DFT results

1. TiZrSn2P2 in P4mm: hybrid DFT (HSE06) density of states within about 0.2 eV of the Fermi level 0.381 states/eV per atom
2. Mg4NbO5 in I4/m, tetragonal: DFT (r2SCAN) density of states within about 0.2 eV of the Fermi level 0.525 states/eV per atom
3. Ti4N3 in R-3m, rhombohedral: rev-vdW-DF2 density of states within about 0.2 eV of the Fermi level 0.583 states/eV per atom
4. NbP2 in Immm: vdW-DF density of states within about 0.2 eV of the Fermi level 0.163 states/eV per atom
5. ZrPdGa in P-6m2, hexagonal, lattice parameters set to NbPdGa values: SG4 (remark: doubtful) density of states within about 0.2 eV of the Fermi level 0.467 states/eV per atom
6. Pd3Au in I4/mmm, -1.5% biaxial strain in the (100) plane: DFT (r2SCAN) density of states within about 0.2 eV of the Fermi level 1.460 states/eV per atom, mean Fermi velocity 2.483 10⁵ m/s, energy relative to the unstrained cell 2.093 meV/atom, mean in-plane stress, positive in tension -1.600 GPa
7. Ti2PtS4Se2 in P3m1, trigonal: DFT (LDA) density of states within about 0.2 eV of the Fermi level 0.288 states/eV per atom
8. Ag2Zn in I4/mmm, tetragonal, biaxial ε∥ = +2.4%, (100) plane: HSE12s density of states within about 0.2 eV of the Fermi level 0.246 states/eV per atom, mean Fermi velocity 13.52 10⁵ m/s, mean in-plane stress, positive in tension 1.060 GPa
9. SrInB2O6 in R-3: DFT (r2SCAN) density of states within about 0.2 eV of the Fermi level 0.571 states/eV per atom
10. WRu3 in Pmm2, orthorhombic: HISS+SOC density of states within about 0.2 eV of the Fermi level 0.620 states/eV per atom, mean Fermi velocity 5.520 10⁵ m/s
11. Pt3Al in P-6m2, hexagonal, lattice parameters set to Au3Al values: SCAN density of states within about 0.2 eV of the Fermi level 0.696 states/eV per atom
12. HfZrCoNi in Amm2, orthorhombic, biaxial ε∥ = -2%, (001) plane: AM05 density of states within about 0.2 eV of the Fermi level 0.762 states/eV per atom, mean Fermi velocity 3.088 10⁵ m/s